compound & case & method & remark & mean tilt angle θ of the tails relative to the surface normal [degrees] \\
\hline
bare ($\bar{1}$11)-oriented monoclinic HfO$_{2}$ surface & ordered monolayer of the phosphonic acid C11H25O4P (R-PO(OH)2 → RPO3H* + H*, R = 11-hydroxyundecyl, H* on a surface anion), molecular coverage 4.58 nm⁻², 2 per periodic cell & rev-vdW-DF2 & this kind of calculation missed its lab check; such tilts were far too large; a proton has passed between the heads, so the equation gives their average form & 36 \\
bare wurtzite ZnO(10-10) & ordered monolayer of the phosphonic acid C8H19O3P (R-PO(OH)2 → RPO3H* + H*, R = octyl, H* on a surface anion), molecular coverage 2.39 nm⁻², 2 per periodic cell & rev-vdW-DF2 & this kind of calculation missed its lab check; such tilts were far too large; protons moved, so the layer isn't quite the equation's product & 63 \\
clean W(110) & ordered monolayer of the carboxylic acid C19H38O2 (R-COOH → RCOO* + ½ H2, R = octadecyl), molecular coverage 4.04 nm⁻², 2 per periodic cell & rev-vdW-DF2 & this kind of calculation missed its lab check; such tilts were far too large & 47.5 \\
H-terminated Si(100)-(2×1) (one H per dimer atom) & ordered monolayer of the alkene C8H7F9 (Si-H* + R-CH=CH2 → Si-CH2CH2R*, R = 1H,1H,2H,2H-perfluorohexyl), molecular coverage 3.38 nm⁻², 2 per periodic cell & rev-vdW-DF2 & this kind of calculation missed its lab check; such tilts were far too large & 40.5 \\
pristine (101) face of TiO$_{2}$ in the anatase structure & ordered monolayer of the thiol C11H22S (R-SH → RS* + H*, R = undec-10-enyl, H* on a surface anion), molecular coverage 3.45 nm⁻², 2 per periodic cell & rev-vdW-DF2 & this kind of calculation missed its lab check; such tilts were far too large; protons moved, so the layer isn't quite the equation's product & 52 \\
bare Cu2O(111) & ordered monolayer of the thiol C7H8S (R-SH → RS* + H*, R = benzyl, H* on a surface anion), 4.84 molecules per nm², 3 per cell & rev-vdW-DF2 & this kind of calculation missed its lab check; such tilts were far too large; a non-stoichiometric surface may be more stable; the molecules pull a cation off the surface, and may etch it & 23 \\
clean Cu(100) & ordered monolayer of the alkyne C10H18 (R-C≡CH → RCC* + ½ H2, R = octyl), molecular coverage 5.26 nm⁻², 2 per periodic cell & rev-vdW-DF2 & this kind of calculation missed its lab check; such tilts were far too large & 19.5 \\
hydroxylated α-Al2O3(0001), with 15.3 bridging OH per nm² & ordered monolayer of the aminosilane C14H16F17NSi (O-H* + R-SiMe2(NMe2) → O-SiMe2R* + HNMe2, R = 1H,1H,2H,2H-perfluorodecyl), 3.41 molecules per nm², 2 per cell & rev-vdW-DF2 & this kind of calculation missed its lab check; such tilts were far too large & 5.5 \\
α-cristobalite SiO$_{2}$(101) surface with 4.9 single silanol groups per nm² & ordered monolayer of the silanetriol C7H10O3Si (O-H* + R-Si(OH)3 → O-Si(OH)2R* + H2O, R = benzyl), molecular coverage 4.9 nm⁻², 2 per periodic cell & rev-vdW-DF2 & this kind of calculation missed its lab check; such tilts were far too large; the silanes aren't cross-linked & 25 \\
bare TiN(100) & ordered monolayer of the thiol C4H10S (R-SH → RS* + ½ H2, R = butyl), 4.48 molecules per nm², 2 per cell & rev-vdW-DF2 & this kind of calculation missed its lab check; such tilts were far too large & 43 \\
bare (001)-oriented monoclinic WO$_{3}$ surface & ordered monolayer of the thiol C11H22S (R-SH → RS* + H*, R = undec-10-enyl, H* on a surface anion), molecular coverage 3.69 nm⁻², 2 per periodic cell & rev-vdW-DF2 & this kind of calculation missed its lab check; such tilts were far too large; protons moved, so the layer isn't quite the equation's product & 48.5 \\
clean Ru(0001) & ordered monolayer of the thiol C6H6S (R-SH → RS* + ½ H2, R = phenyl), molecular coverage 4.54 nm⁻², 2 per periodic cell & rev-vdW-DF2 & this kind of calculation missed its lab check; such tilts were far too large & 4 \\